Q: What does DFT-r2SCAN give for NaSr3SbO6 [C2]?
A: The density ρ is 4.53 g/cm³, the energy relative to competing phases is 252 meV per atom and the E_coh is 4.70 eV/atom.

Task: estimate the r2SCAN+rVV10 result for the (001) Zr2S surface [P4/nmm].
Answer: surface energy γ 0.61 J/m^2

Task: estimate the DFT-r2SCAN result for the (101) surface of Ba4Sm2Cu5SbO14 [P4/mbm].
Answer: work function Φ 4.30 eV

Task: estimate the r2SCAN+U result for Ni2O3 [C2/m].
Answer: density ρ 5.43 g/cm³ and energy relative to competing phases 98 meV per atom
Experimentally, Ni2O3 (phase not stated) has a density of 4.83 g/cm³.

Task: estimate the DFT-r2SCAN result for MgPtGa [F-43m].
Answer: density ρ 8.65 g/cm³, energy relative to competing phases 92 meV per atom, E_coh 4.10 eV/atom and total DOS at the Fermi energy 0.42 per eV per atom

Q: What does DFT-r2SCAN give for Zr3Fe5Al [C2/m]?
A: The total magnetic moment per atom is 0.86 μB per atom.

Q: What does r2SCAN+rVV10 give for the (331) NaCl-type silver iodide surface?
A: The ionization potential (IP) is 5.74 eV.

Q: What does the study of adsorption in BEEF-vdW (on RPBE's structures) give for the (10-10) D019 Ni3Sn surface (slab: large)?
A: The BEEF-vdW error estimate for E_ads(H) is 0.08 eV, the BEEF-vdW error estimate for E_ads(S) is 0.22 eV and the σ_BEEF-vdW(ΔE_ads(H) − ΔE_ads(S)) is 0.18 eV.

Q: What does r2SCAN+U ΔSCF give for La2LuMgSi2O9F [P1]?
A: The Stokes shift energy of trivalent cerium is 0.23 eV.

Q: What does DFT-r2SCAN give for the (010) surface of Ba3InO [Imma]?
A: The molecular N2 adsorption energy (DFT, r2SCAN) is -1.10 eV.

Q: What does DFT-r2SCAN give for Rh2Ge3O9 [C2/c]?
A: The bulk elastic modulus is 226 GPa.

Task: estimate the DFT-r2SCAN result for V5Si6As4 [Cmm2].
Answer: total magnetic moment per atom 0.00 μB per atom